compound; case; functional; remark; E_a along the proposed path (from the adsorbed reactant) [eV]
AlI3* → AlI2* + I* on Al/Ni-terminated NiAl(110) with 3.0 Me-amd per nm²; 1.64 nm² cell, Me-amd: N,N'-dimethylacetamidinate; RPBE//rev-vdW-DF2; "a pose with a barely broken bond is lower; an adsorbed state may be short-lived; it may split as it lands; no saddle, as the path falls straight to the products; the reactant is unbound in this method, so this means little"; 2.97